First-principles data

Compound  Space group  Theory  Net magnetic moment [μB/atom]
SrIrH7  #11  r²SCAN+rVV10  0.00